DFT results

amorphous InGaZnO₄ generated with a cooling rate of 270 K/ps, O atom (bonded to 2 In, 1 Ga and 1 Zn at 1.90 to 2.25 Å), defect-free, quenched sample 8 by HSE06 on r2SCAN geometries (remark: such values missed their lab check; a learned potential made the glass) → ¹⁷O QCC (C_Q) 3.82 MHz
bare α-quartz SiO2(0001), closed by siloxane bridges, reaction Hf(NEtMe)4 → Hf(NEtMe)3* + NEtMe* (dissociative adsorption), 1.44 nm² cell by RPBE//r2SCAN+rVV10 (remark: r2SCAN+rVV10 missed its lab check on barriers; may be largely strain) → barrier height referenced to the adsorbed state 4.13 eV, E_TS relative to separated reactants 4.68 eV, reverse activation barrier E_a(rev) 0.14 eV, overall reaction barrier, maximum energy rise from any state to a subsequent state 4.68 eV